[r²SCAN] Ba2BiVO6 (Cmc21): volume = 18.9 Å³ per atom
[r2SCAN+rVV10] Mg6Cu16Si7 (Fm-3m): magnetic moment = 0.00 μB per atom
[HSE] BaSrF4 (P4/mmm): calculated least direct gap = 8.75 eV
[r2SCAN+rVV10] CaMn2N2 (P-3m1): largest atomic moment = 3.42 μB, magnetisation = 0.00 T